| Formula | System | Theory | Remark | Result |
|---|---|---|---|---|
| C on O's site with added H near the interface of amorphous Al2O3 on bixbyite In2O3(001) | 0.4 Å into the amorphous Al2O3 from interface 1 | HISS | one site in one model; a metastable level in HSE06; the same calculation in HSE06 missed its lab check | +1/0 transition level above the VBM of bixbyite In2O3 2.78 eV; 0/-1 transition level above the VBM of bixbyite In2O3 2.82 eV |
| reaction Ir(EtCp)(cod)* + O* → Ir(cyclo[CCH2CH2CHCHCH2CH2CH])(EtCp)* + OH* on Ir(111) precovered with 5.0 O per nm² | 1.61 nm² cell, cod: 1,5-cyclooctadiene | harmonic transition-state theory on optB88-vdW//rev-vdW-DF2 | the same calculation in rev-vdW-DF2 missed its lab check on clean surfaces' barriers; a lower path, on which other bonds change too, may exist; only an estimate, as no saddle converged; may be too fast, as any rise to the separated fragments isn't counted | log₁₀(k_1/s⁻¹), forward step, per site with θ = 1 for each adsorbed reactant, T = 200 °C 3.9; log₁₀(k_1/s⁻¹), forward step, per site with θ = 1 for each adsorbed reactant, T = 300 °C 5.5; log₁₀(k_1/s⁻¹), forward step, per site with θ = 1 for each adsorbed reactant, T = 400 °C 6.5 |
| ligand-exchange pathway from Si(CH2CH3)(CH3)3 + Zn(C2H5)2 to Si(CH2CH3)2(CH3)2 + Zn(C2H5)(CH3) in the gas phase | - | ωB97X-D3(BJ) | - | distance between the Si and C atoms of the reacting bond in the first reactant 1.87 Å; Mayer bond order of the reacting Si-C bond in the first reactant 1.13; Hirshfeld stockholder charge of the first reactant's silicon atom 0.38 e; R_Zn–C (reacting bond in reactant 2) 1.96 Å; Mayer bond order of the reacting Zn-C bond in the second reactant 0.97; Hirshfeld charge of the zinc atom in the second reactant 0.48 e |
| corundum (alumina) | Ge–Hf defect pair (GeAl–HfAl), charge -1, spin 1/2, about C3 symmetry, nucleus: O with 2 Al at 1.78 to 1.79 Å and 1 Hf at 2.00 Å, 2.66 Å from the atom with the most spin, mean of 3 alike | hybrid DFT (HSE06) | - | isotropic ¹⁷O HFCC -4.10 MHz; ¹⁷O anisotropic hfi parameter (A∥ − a)/2 -2.86 MHz; ¹⁷O C_Q -3.58 MHz; asymmetry of the EFG tensor 0.57; ∫(ρ↑ − ρ↓) dV over the atom's Voronoi cell 0.022 electrons; PAW-sphere p spin population of the atom 0.010 electrons |
| anatase titanium dioxide | Ti vacancy defect (VTi), spin state with total moment 1 μB for defect charge -1 and 0 μB for defect charge -2, metastable form of the defect at charge -1 | hybrid DFT (HSE06) | one charge is never the lowest (negative U); the carrier changes its orbital on the way; such barriers missed their lab check, and real ones can be far lower | height of the crossing point above the initial-state minimum in the configuration coordinate diagram, electron capture at q = -1 0.00 eV; activation barrier for capture of an electron at charge -1, Marcus model 0.00 eV |
| silicon-I | Sb–Cl defect pair (Sb_Si–Cl_i), lowest-energy configuration for each charge state | hybrid DFT (HSE06) | it may have changed its form | formation energy relative to the unstrained crystal at +2% biaxial strain in the (001) plane, most stable orientation, defect charge 0 -499 meV; ΔE_form (+1% strain, uniaxial stress ∥ [110], q = 0, most stable orientation) -191 meV |
| low-cristobalite SiO2(101) (single-silanol coverage: 4.9 nm⁻²) | band of the Si-O stretch of OH bonded to Hf and Si (one mode per cell) at the reacting site after the step Hf-O-H* + InMe3 → Hf-O-InMe2* + CH4 (earlier: HfCl4 binds at O-H and loses Cl as HCl, then H2O replaces the grafted group's Cl with OH, releasing HCl (three times)), supercell cross-section 1.6 nm² | r2SCAN+rVV10 | the product may have lower forms | average length of the stretching bonds 1.664 Å; bond-parallel Cartesian force constant k_∥ between the two bonded atoms 20.2 eV/Å² |
| third transition state in the aqueous cleavage of the Si-O bond of Si(OH)F2-OH by F⁻ with NH4⁺ | 3 further explicit waters, etchant at 1 mol/L, its parts already together, associative path; at this point: Si-O breaks and H transfer | ωB97M-V/SMD//B3LYP-D4 | - | Si–O(leaving group) Wiberg bond index 0.38; partial charge on the central Si from IAO population analysis 2.01 e; IAO atomic charge on the departing O atom -0.72 e |
| gaseous WCl3(NH2) | name: amidotrichlorotungsten | binary-encounter-Bethe (BEB) theory on G0W0 levels//ωB97X-D3(BJ) | not checked against measurements | total ionization cross section at an incident electron energy of 50 eV 18.0 Å²; total ionization cross section at an incident electron energy of 70 eV 18.7 Å²; total ionization cross section at an incident electron energy of 100 eV 17.9 Å²; total ionization cross section at an incident electron energy of 200 eV 13.9 Å²; total ionization cross section at an incident electron energy of 500 eV 8.03 Å²; total ionization cross section at an incident electron energy of 1000 eV 4.83 Å² |
| Pca21-phase ZrO2 with magnesium on 3.12% of its cation sites, 1.56% of its O sites vacant to compensate and a further 3.12% vacant without compensation | stress-free, one SQS (Zr31MgO61), homogeneous switching, polar layers become spacers and spacers become polar | r2SCAN+rVV10 | not checked against measurements | ferroelectric switching barrier 37.5 meV per formula unit; E_reversed − E_initial (dopants fixed in place) 29.1 meV per formula unit; spontaneous polarization P_s (half the switched charge along c) 47.2 μC/cm2 |
| β-Ga2O3(010) (clean surface) | etch step *Ga + *OH + HCl(g) → *Ga-Cl + H2O(g) (HCl turning OH into H2O; once the site has reacted with 1 HCl), supercell cross-section 1.37 nm² | rev-vdW-DF2//r2SCAN+rVV10 | not checked against measurements; a barrierless path may exist; the surface is metastable, as it has a lower form | energy barrier from the adsorbed reactants to the transition state 0.16 eV; E_TS (relative to separated reactants) -0.11 eV; backward activation energy E_a,b (adsorbed products as reference) 1.10 eV |
| single Mo atom adsorbed at a close-packed step of Ag(100) | - | r2SCAN+rVV10 | this method missed its lab check on barriers; the adatom is metastable, as it's lower once it enters or rearranges the surface | upper-terrace diffusion barrier (hopping) 0.448 eV; activation energy for adatom hopping along the foot of the step 0.294 eV; activation energy for hopping down over the step edge, starting at the upper edge 0.696 eV; ESB for a descending hop (descent transition state relative to terrace transition state) 0.314 eV; E_a for step descent by exchange (initial state at the upper step edge) 0.439 eV; E_ES (exchange), descent saddle relative to terrace saddle 0.057 eV |